PET-OMAD-S (machine-learned potential) gives Hg4S3Se (R-3m) (at 1.5 GPa) an atomic volume of 20.4 Å3/atom.

RPBE gives Sn3C2Ge (P63mc) a mean density of states in a window of roughly ±0.4 eV centred on EF of 0.180 states/eV per atom.

PBEsol gives monoclinic MnSbSe₂I (#12) ((001)-layered antiferromagnetic order) a largest local spin magnetic moment μ_spin of 4.168 μ_B and an energy relative to the FM-initialized state of -54.71 meV per Mn atom.

r2SCAN+rVV10 gives monoclinic ZrPtSe₄ (#10) (2 GPa) a calculated electronic band gap of 0.17 eV.

PBE0@PBE predicts that monoclinic GaAl₄P₅ (#8) (ε_biax = +2% in the (001) plane, all other strains zero) has a calculated electronic band gap of 2.83 eV.

PBE gives L10 NiZn (#123) (-1% axial strain in the [110] direction) a ⟨ε⊥⟩ of 0.400 %.

PBE+D3(BJ) gives tetradymite-type Sb₂SeTe₂ (#166) ((0001) biaxial strain, ε = +3%) a lowest optical phonon frequency at Γ (imaginary shown as negative) of 48.63 cm⁻¹.

PBEsol gives Zn4WO7 (F-43m) an effective mass of electrons of 1.11 m_0.

rev-vdW-DF2 gives trigonal Re₄S₃Se₅ (#156) a mean density of states in a window of roughly ±0.4 eV centred on EF of 0.741 states/eV per atom.

PBEsol predicts that monoclinic CdMnS₂ (#8) has a minimum first-shell distance around Cd of 2.522 Å and a first-shell Cd bond distance (max.) of 2.540 Å.

PBE gives tetragonal Al₃PAs₂ (#119) a bulk modulus B0 of 72 GPa.

r2SCAN gives a sheet of Ga₂TeSe (uniaxial strain of +2% parallel to the shortest primitive vector, no Poisson relaxation) (remark: doubtful) a CBM depth below vacuum of 4.39 eV.

MACE-MPA-0 (machine-learned potential) gives Ga4Al3As7 (Cm) (Cm order with 52% unlike pairs) an enthalpy of formation of -0.41 eV atom⁻¹.

PBEsol gives a sheet of WSeTe (biaxial strain ε∥ = +1%) a calculated smallest direct gap of 1.382 eV.

SevenNet-l3i5 (machine-learned potential) predicts that cubic AgWO₃ (#221) (remark: without LO-TO splitting) has a highest optical phonon frequency at Γ of 501 cm⁻¹.

PBE predicts that orthorhombic CoNiB (#46) ((001) biaxial strain, ε = -1.5%) has a total magnetic moment per atom of 0.20 μB/atom.

r2SCAN+rVV10 gives hexagonal W₃MoSe₈ (#187) (in the W₃MoS₈ lattice) a bulk modulus B0 of 110 GPa.

LDA gives monoclinic In₄AlGaSe₃S₃ (#8) ((001) biaxial strain, ε = +1%) an effective mass of electrons of 0.24 m_0.

PBE predicts that MnNiAs2 (P-3m1) (remark: not the ground state) has a lattice parameter a of 3.573 Å, a lattice parameter c of 5.410 Å, a mass per unit volume of 7.313 g/cm3 and a ⟨dNN⟩ of 2.453 Å.

PBE+D3(BJ) predicts that SnZnO2 (P4mm) has a lowest optical phonon frequency at Γ (imaginary shown as negative) of 144.5 cm⁻¹.

HSE06@PBE predicts that Ag2InGaS4 (I-4) (+3.6% shear strain between [001] and [100]) has a calculated smallest direct gap of 1.646 eV.

PET-OMAD-S+D3(BJ) (machine-learned potential) gives trigonal InGaPSb (#156) (1.5 GPa) a lowest optical phonon frequency at Γ (imaginary shown as negative) of 36.76 cm⁻¹.

PBE gives monoclinic Sc₅AlN₆ (#12) ((001) biaxial strain, ε = +3%) a lattice parameter a of 14.15 Å, a lattice parameter b of 3.243 Å, a lattice parameter c of 6.223 Å, a mass per unit volume of 4.019 g/cm3, a ⟨dNN⟩ of 2.230 Å and a minimum first-shell distance around Al of 2.193 Å.

PBEsol gives monoclinic Ge₃Si (#12) ((001) biaxial strain, ε = -3%) a first-shell Si bond distance (max.) of 2.415 Å and a (001) out-of-plane strain of 2.050 %.

r2SCAN predicts that trigonal CsBiRe₂O₈ (#164) ((0001) biaxial strain, ε = -3%) has a lattice parameter a of 5.737 Å, a lattice parameter c of 9.046 Å, a mass per unit volume of 5.424 g/cm3, a ⟨dNN⟩ of 1.940 Å, a minimum first-shell distance around O of 1.747 Å and a first-shell O bond distance (max.) of 1.776 Å.

HSE06 gives rhombohedral AgCoO₂ (#166) (-0.75% axial strain in the [0001] direction) a calculated electronic band gap of 2.72 eV.

PW91 gives Si3CGe2 (P3m1) an atomic volume of 18.1 Å3/atom.

LDA predicts that orthorhombic YScGaN₃ (#44) has a lowest optical phonon frequency at Γ (imaginary shown as negative) of -173.0 cm⁻¹, an orientationally averaged electronic relative permittivity εr,∞ of 9.961 and a zero-frequency electronic refractive index (directional average) of 3.156.

LDA predicts that CdCl2-type NiCl₂ (#166) has a total magnetic moment per atom of 0.67 μB/atom.

PBEsol predicts that rhombohedral GaSb (#166) has a mass per unit volume of 5.518 g/cm3, a ⟨dNN⟩ of 2.559 Å, a lattice parameter a of 4.330 Å, a lattice parameter c of 21.29 Å and a ⟨d⟩ from the Sb site to its 4 NNs of 2.701 Å. Experiment gives GaSb (zincblende, F-43m) a density of 5.614 g/cm³.

LDA gives RbGaO2 (Fd-3m) (+2% biaxial strain in the (001) plane, other dimensions held) (remark: doubtful) a harmonic average of the effective mass of holes over crystal directions of 2.002 m_0.

PET-OMAD-S (machine-learned potential) gives cubic CaSnO₃ (#221) (in the CaTiO₃ lattice) (remark: without LO-TO splitting) a highest optical phonon frequency at Γ of 964 cm⁻¹.